gaseous Ni(CO)2(N2)⁺, doublet, cation of: dicarbonyl(dinitrogen)nickel by ωB97X-D3(BJ) → vibrational zero-point energy 0.619 eV, lowest harmonic frequency 50 cm-1, ω<sub>max</sub> (harmonic) 2506 cm-1
gaseous Zr(NMe2)2⁺, doublet, cation of: bis(dimethylamido)zirconium by ωB97X-D3(BJ) → vibrational zero-point energy 4.470 eV
gaseous InEtCl2⁺, doublet, cation of: dichloro(ethyl)indium by ωB97X-D3(BJ) → vibrational zero-point energy 1.773 eV
gaseous Ca(allyl)2⁻, doublet, anion of: bis(allyl)calcium by ωB97X-D3(BJ) → vibrational zero-point energy 3.699 eV
gaseous HOF, name: hypofluorous acid by ωB97X-D3(BJ) → vibrational zero-point energy 0.388 eV
gaseous Se(OEt)2⁻, doublet, anion of: diethoxoselenium by ωB97X-D3(BJ) → vibrational zero-point energy 3.766 eV
gaseous SiOCl2⁺, doublet, cation of: dichlorooxosilicon by ωB97X-D3(BJ) → vibrational zero-point energy 0.185 eV
gaseous VCl3I⁻, triplet, anion of: trichloroiodovanadium by ωB97X-D3(BJ) → vibrational zero-point energy 0.120 eV, lowest harmonic frequency 72 cm-1, ω<sub>max</sub> (harmonic) 424 cm-1
gaseous MoO2FCl⁺, doublet, cation of: chlorofluorodioxomolybdenum by ωB97X-D3(BJ) → vibrational zero-point energy 0.255 eV, lowest harmonic frequency 163 cm-1, ω<sub>max</sub> (harmonic) 1067 cm-1
gaseous VF5⁻, doublet, anion of: vanadium pentafluoride by ωB97X-D3(BJ) → vibrational zero-point energy 0.288 eV, lowest harmonic frequency 61 cm-1, ω<sub>max</sub> (harmonic) 733 cm-1
gaseous ScFCl2⁺, doublet, cation of: dichlorofluoroscandium by ωB97X-D3(BJ) → vibrational zero-point energy 0.121 eV
gaseous [(NbCl5)2]⁺, doublet, cation of: niobium pentachloride dimer by ωB97X-D3(BJ) → vibrational zero-point energy 0.422 eV
gaseous VMe4, name: tetramethylvanadium by ωB97X-D3(BJ) → vibrational zero-point energy 3.759 eV
gaseous Se(iPr)2⁺, doublet, cation of: diisopropylselenium by ωB97X-D3(BJ) → vibrational zero-point energy 5.149 eV
gaseous Mo(CO)2(NO)⁺, singlet, cation of: dicarbonyl(nitrosyl)molybdenum by ωB97X-D3(BJ) → vibrational zero-point energy 0.697 eV, lowest harmonic frequency 90 cm-1, ω<sub>max</sub> (harmonic) 2234 cm-1
gaseous Co(OAc)2⁻, triplet, rearranged, anion of: bis(acetato)cobalt by ωB97X-D3(BJ) → vibrational zero-point energy 2.758 eV
gaseous MoO2ClBr⁺, doublet, cation of: bromochlorodioxomolybdenum by ωB97X-D3(BJ) → vibrational zero-point energy 0.239 eV, lowest harmonic frequency 66 cm-1, ω<sub>max</sub> (harmonic) 1128 cm-1
gaseous InMe2Cl, name: chlorodimethylindium by ωB97X-D3(BJ) → vibrational zero-point energy 1.977 eV
gaseous NbF⁻, quartet, anion of: niobium monofluoride by ωB97X-D3(BJ) (remark: a ground state's spin is unsure) → vibrational zero-point energy 0.035 eV, vibrational frequency (harmonic) 560 cm-1
gaseous CH2FCH2F⁺, doublet, cation of: 1,2-difluoroethane by ωB97X-D3(BJ) → vibrational zero-point energy 1.585 eV, lowest harmonic frequency 113 cm-1, ω<sub>max</sub> (harmonic) 3216 cm-1
gaseous SiMe(OMe)3⁺, doublet, cation of: trimethoxy(methyl)silane by ωB97X-D3(BJ) → vibrational zero-point energy 4.462 eV
gaseous B(SiH3)Cl2⁺, doublet, cation of: dichloro(silyl)borane by ωB97X-D3(BJ) → vibrational zero-point energy 0.825 eV, lowest harmonic frequency 45 cm-1, ω<sub>max</sub> (harmonic) 2344 cm-1
gaseous RhF2(NH2)⁺, quartet, cation of: amidodifluororhodium by ωB97X-D3(BJ) (remark: a ground state's spin is unsure) → vibrational zero-point energy 0.792 eV, lowest harmonic frequency 163 cm-1, ω<sub>max</sub> (harmonic) 3566 cm-1
gaseous CF3SF5⁻, doublet, anion of: trifluoromethylsulfur pentafluoride by ωB97X-D3(BJ) → vibrational zero-point energy 0.723 eV
gaseous Hf(MeCp), name: (methylcyclopentadienyl)hafnium by ωB97X-D3(BJ) → vibrational zero-point energy 3.040 eV
gaseous ZnMe(SMe)⁻, doublet, anion of: (methanethiolato)(methyl)zinc by ωB97X-D3(BJ) (remark: the ion is at best metastable) → vibrational zero-point energy 1.975 eV
gaseous TaCl(OH)⁺, triplet, cation of: chloro(hydroxo)tantalum by ωB97X-D3(BJ) → vibrational zero-point energy 0.387 eV
gaseous GaFI2⁺, doublet, cation of: fluorodiiodogallium by ωB97X-D3(BJ) → vibrational zero-point energy 0.098 eV
gaseous AlOCl, name: chlorooxoaluminium by ωB97X-D3(BJ) → vibrational zero-point energy 0.126 eV
gaseous GeEtCl2, name: dichloro(ethyl)germanium by ωB97X-D3(BJ) → vibrational zero-point energy 1.866 eV
gaseous ZnMeCl⁺, doublet, cation of: chloro(methyl)zinc by ωB97X-D3(BJ) → vibrational zero-point energy 0.922 eV, lowest harmonic frequency 57 cm-1, ω<sub>max</sub> (harmonic) 3219 cm-1
gaseous AlCl(OSiMe3)⁻, singlet, anion of: chloro(trimethylsiloxo)aluminium by ωB97X-D3(BJ) → vibrational zero-point energy 3.174 eV